At the PET-OMAD-S+D3(BJ) (machine-learned potential) level, Mg<sub>3</sub>Zn<sub>18</sub>S<sub>9</sub>P<sub>2</sub>Te<sub>10</sub> (P1) (intermediate pair configuration) (remark: doubtful: the cells may differ in a second way, such as a distortion that only some of them made, so their differences needn't come from the stated change) shows an interaction energy of the pair (negative for attraction) of 0.356 eV.
According to HSE, Mg<sub>4</sub>Cd<sub>4</sub>S<sub>2</sub>AsTe<sub>5</sub> (P1) (closely spaced dopants) (remark: doubtful: it includes the strain energy of another functional's geometry) has an interaction energy of the pair (negative for attraction) of -0.703 eV.